First-principles data

HSE06 on r2SCAN+rVV10 geometries run on a bilayer of GaSe-type Ga2SSe (S-Ga-Ga-Se from the bottom) on SnS2 in AbC BaaB stacking, sites lettered from the bottom, anions in capitals, strained to a common lattice (remark: not checked against measurements) finished: calculated band gap = 1.61 eV
HSE06 on r2SCAN+rVV10 geometries run on layered hexagonal (held flat) AlN with Ca on 16.7% of the cation sites and Ti on 16.7% of the cation sites, clamped to the wurtzite phase's (0001) plane at +1% biaxial strain, one quasi-random Al32Ca8Ti8N48 cell (remark: this method missed its lab check) finished: calculated band gap (counting any defect levels) = 1.50 eV
rev-vdW-DF2 run on two GaSe-type In2SSe layers, Se-In-In-S (from the bottom) on S-In-In-Se (from the bottom), AbbA CbbC stacked, bottom-up stacking notation, uppercase anions (remark: not checked against measurements) finished: calculated band gap = 1.04 eV
rev-vdW-DF2 run on bilayer of H-MoSTe (S-Mo-Te from the bottom) in AbA BcB stacking, bottom-up stacking notation, uppercase anions (remark: not checked against measurements; rough, as the gap is nearly or fully closed) finished: calculated band gap = 0.05 eV
HSE06 on r2SCAN+rVV10 geometries run on Sr-Ti co-doped wurtzite GaN with 4.17% Sr and 4.17% Ti on the cation sites, stress-free, Ga44Sr2Ti2N48 SQS supercell, one configuration (remark: this method missed its lab check) finished: calculated band gap (counting any defect levels) = 3.00 eV
DFT-PBEsol run on La:HfO2 in the antipolar Pbca phase, 6.25 cation% La, with compensating V_O on 1.56% of O sites, epitaxially strained to the (111) plane of the polar phase at +3% biaxial strain, in its own lowest-energy orientation, single Hf30La2O63 SQS (remark: not checked against measurements) finished: calculated band gap (counting any defect levels) = 4.04 eV
DFT (LDA) run on Ga-Gd co-doped wurtzite AlN with 4.17% Ga and 4.17% Gd on the cation sites, stress-free, Al44Ga2Gd2N48 SQS supercell, one configuration (remark: the same calculation in HSE06 missed its lab check; 4f levels left out) finished: calculated band gap (counting any defect levels) = 3.93 eV
r2SCAN+rVV10 run on layered hexagonal (held flat) Zn0.67Mg0.33O with Ca on 16.7% of the cation sites, stress-free, one quasi-random Zn24Mg16Ca8O48 cell (remark: the same calculation in HSE06 missed its lab check) finished: calculated band gap (counting any defect levels) = 2.17 eV